Simulation summary

When ordered Hg0.4Zn0.6S0.8Se0.2 [R3m] is calculated with PBEsol (remark: without LO-TO splitting), the highest phonon wavenumber at q = 0 (without LO–TO splitting) is 330 cm-1.
We ran PET-MAD-S 1.6 (machine-learned potential) on ordered Zr0.2Ti0.8N [Immm] (remark: without LO-TO splitting) and found that its highest phonon wavenumber at q = 0 (without LO–TO splitting) is 586 cm-1.